First-principles data

Task: estimate the DFT (PBE) result for YIn3N4 [Pm-3m].
Answer: volume 14 Å³ per atom

Task: estimate the DFT (PBEsol) result for AgNi2Al [F-43m] (at 6 GPa).
Answer: volume 12 Å³ per atom